DFT results

We ran PBEsol on CdSnS₂ [P6₃mc] and found that its lowest optical-branch frequency at the BZ center (negative for an imaginary mode) is 23.49 cm-1. We ran PET-OMat-S (machine-learned potential) on Mn3Co3Si2 [R3m] and found that its lowest optical-branch frequency at the BZ center (negative for an imaginary mode) is 150.6 cm-1.